We ran DD-PBE0 on HSE06 geometries on a Ca atom occupying an Al lattice site neighboring an O atom occupying a N lattice site (CaAl–ON) in AlN (charge +1, spin 1/2, about C1 symmetry, nucleus: Ca with 4 N at 2.16 to 2.86 Å and 1 O at 2.20 Å, part of the defect, 2.22 Å from the atom with the most spin) and found that its quadrupole coupling eQVzz/h of ⁴³Ca is -3.43 MHz and its net spin on the atom (in its Voronoi cell) is 0.049 electrons.
When a Ca atom occupying a Ga lattice site neighboring a Zn atom occupying a Ga lattice site (CaGa–ZnGa) in beta-Ga2O3 (charge -1, spin 1/2, on the Ga site with 4 O at a mean 1.84 Å and the Ga site with 6 O at a mean 2.00 Å, about C1 symmetry, nucleus: Ca with 6 O at 2.18 to 2.32 Å, part of the defect, 2.24 Å from the atom with the most spin) is calculated with HSE06, the quadrupole coupling eQVzz/h of ⁴³Ca is 3.07 MHz, the field-gradient asymmetry η is 0.66, the net spin on the atom (in its Voronoi cell) is -0.003 electrons, the net s spin on the atom (in its PAW sphere) is -0.001 electrons and the net d spin on the atom (in its PAW sphere) is -0.002 electrons.
We ran DD-PBE0 on HSE06 geometries on a Ca atom occupying an Al lattice site neighboring a missing O atom (CaAl–VO) in α-Al2O3 (R-3c, rhombohedral) (charge 0, spin 1/2, about C1 symmetry, nucleus: Ca with 5 O at 2.09 to 2.44 Å, part of the defect, 3.03 Å from the atom with the most spin) and found that its quadrupole coupling eQVzz/h of ⁴³Ca is -4.61 MHz and its net spin on the atom (in its Voronoi cell) is 0.185 electrons.
We ran HSE06 on a Ca atom occupying a Sn lattice site (CaSn) in tetragonal rutile SnO2 (charge -1, spin 1/2, about Cs symmetry, nucleus: Ca with 6 O at 2.19 to 2.37 Å, part of the defect, 2.37 Å from the atom with the most spin) and found that its quadrupole coupling eQVzz/h of ⁴³Ca is -3.68 MHz, its field-gradient asymmetry η is 0.19, its net spin on the atom (in its Voronoi cell) is -0.003 electrons, its net s spin on the atom (in its PAW sphere) is -0.001 electrons, its net p spin on the atom (in its PAW sphere) is -0.001 electrons and its net d spin on the atom (in its PAW sphere) is -0.002 electrons.